- Cd2ZnBeS2Se2 (space group Pm): DFT (r2SCAN) low-frequency dielectric constant 9.3